First-principles data

DFT (r2SCAN) gives TaIrGe [#129] a cell volume per atom of 19.0 Å³ per atom.
DFT (r2SCAN) gives Hf₃Rh₂PtAl₃ [#189] a formation energy per atom of -0.99 eV per atom.
DFT (r2SCAN) predicts that SrCaIrRh₃ [#160] has a cell volume per atom of 18.4 Å³ per atom.
DFT-PBEsol gives Cu₃Li [#221] (remark: doubtful) a mean Fermi speed of 7.654 10⁵ m/s.
SevenNet-l3i5 (machine-learned potential) gives ZrCr₄Co [#123] a formation energy per atom of 0.07 eV per atom.
EAM (force field) gives Pd6NiAg [P4/mmm] a cell volume per atom of 14.6 Å³ per atom.
In experiments on Mg2V2O7 (phase not stated), the formation enthalpy is -2836 kJ/mol (298 K). hybrid DFT (HSE06) gives Mg2V2O7 [C2/m] a formation energy per atom of -2.67 eV per atom.
HLE17 predicts that Sc₄BiSe₃ [#47] ([010] axis strained uniaxially by +1.2%) has an average DOS within approximately ±0.2 eV of the Fermi level of 0.721 states/eV per atom.
PET-OMat-S (machine-learned potential) gives MnCuSi₂ [#4] (remark: without LO-TO splitting) a highest Γ-point phonon frequency of 444 cm⁻¹.
AM05 gives MnGaGe [P4/nmm] (no spin) an average DOS within approximately ±0.4 eV of the Fermi level of 0.997 states/eV per atom.
DFT-PBEsol gives Ag₂CuIn [#156] (pressurized to 16 GPa) a cell volume per atom of 15.0 Å³ per atom.
DFT (r2SCAN) predicts that Co₄P₄Se₃S [#146] (using the Rh₄P₄Se₃S cell parameters) has a hole effective mass mh* harmonically averaged over directions of 0.466 mₑ.